Within Boltzmann equation in PET-MAD, on a structure that the potential relaxed and DFT didn't, NaYMg4Se6 (space group P-3m1, no. 164) (temperature: 300) is found to have a mean phonon thermal conductivity κ_ph at 300 K from the Peierls-Boltzmann equation with a learned interatomic potential of 6.08 W/(m·K), a MLIP-BTE lattice thermal conductivity κ_L in the best-conducting direction at 300 K of 7.88 W/(m·K), a lowest directional lattice thermal conductivity at 300 K from the Boltzmann transport equation with a machine-learning interatomic potential of 2.49 W/(m·K), a highest-to-lowest directional ratio of lattice thermal conductivity κ_l at 300 K obtained by solving the BTE with a machine learning potential (MLP) of 3.16, an average isotopically pure lattice thermal conductivity at 300 K (BTE, machine-learning potential) of 6.39 W/(m·K) and a MLIP-predicted mean relative line width of the phonon modes at 300 K from the Peierls-Boltzmann equation of 1.20 %.
Within Boltzmann equation in PET-MAD, on a structure that the potential relaxed and DFT didn't, AgP2 (space group P21/c, no. 14) (temperature: 300) is found to have a mean phonon thermal conductivity κ_ph at 300 K from the Peierls-Boltzmann equation with a learned interatomic potential of 0.70 W/(m·K), a MLIP-BTE lattice thermal conductivity κ_L in the best-conducting direction at 300 K of 1.01 W/(m·K), a lowest directional lattice thermal conductivity at 300 K from the Boltzmann transport equation with a machine-learning interatomic potential of 0.41 W/(m·K), a highest-to-lowest directional ratio of lattice thermal conductivity κ_l at 300 K obtained by solving the BTE with a machine learning potential (MLP) of 2.46, an average isotopically pure lattice thermal conductivity at 300 K (BTE, machine-learning potential) of 0.70 W/(m·K) and a MLIP-predicted mean relative line width of the phonon modes at 300 K from the Peierls-Boltzmann equation of 4.50 %.